ScMg₅Ag₆ (Immm) by DFT (r2SCAN) → resistivity times mean free path along worst axis 16.0 ×10⁻¹⁶ Ω m²
YZn₃Ga₂ (Immm) by DFT (r2SCAN) → resistivity times mean free path along worst axis 34.6 ×10⁻¹⁶ Ω m²
Co₄ZnGa₁₁ (P2/m) by DFT (r2SCAN) → resistivity times mean free path along worst axis 53.8 ×10⁻¹⁶ Ω m²
CaLaNi8B2 (P6/mmm) by DFT (r2SCAN) → resistivity times mean free path along worst axis 41.6 ×10⁻¹⁶ Ω m²
Sc₂Mg₇ (P3̄1m) by DFT (r2SCAN) → resistivity times mean free path along worst axis 31.2 ×10⁻¹⁶ Ω m²
Nb₃NiB₇ (Cmcm) by DFT (r2SCAN) → resistivity times mean free path along worst axis 15.0 ×10⁻¹⁶ Ω m²
Ca2NiCu3Ga4 (P-4m2) by DFT (r2SCAN) → resistivity times mean free path along worst axis 21.9 ×10⁻¹⁶ Ω m²
Sr3Ir2Sb3 (Cmcm) by r²SCAN+rVV10 → resistivity times mean free path along worst axis 49.3 ×10⁻¹⁶ Ω m²
TaCo3Zn2 (Cmmm) by DFT (r2SCAN) → resistivity times mean free path along worst axis 58.5 ×10⁻¹⁶ Ω m²
Bi2MnSbO8 (Cmmm) by r²SCAN+U → resistivity times mean free path along worst axis 80.2 ×10⁻¹⁶ Ω m²
Mg4Pd5Ag (P4/mmm) by DFT (r2SCAN) → resistivity times mean free path along worst axis 19.9 ×10⁻¹⁶ Ω m²
Pd₅Pt₂Au₅ (C2/m) by DFT (r2SCAN) → resistivity times mean free path along worst axis 11.8 ×10⁻¹⁶ Ω m²
La₃Ni₂Ru (P4/mmm) by DFT (r2SCAN) → resistivity times mean free path along worst axis 17.8 ×10⁻¹⁶ Ω m²
Ti₂MnFe (P4/mmm) by DFT (r2SCAN) → resistivity times mean free path along worst axis 9.11 ×10⁻¹⁶ Ω m², spin polarisation of current 0.0 %
Ca₂Mg₁₂Al₇ (P3̄) by DFT (r2SCAN) → resistivity times mean free path along worst axis 20.4 ×10⁻¹⁶ Ω m²
Ag₆MgF₁₂ (R3̄) by DFT (r2SCAN) → resistivity times mean free path along worst axis 128 ×10⁻¹⁶ Ω m², spin polarisation of current -100 %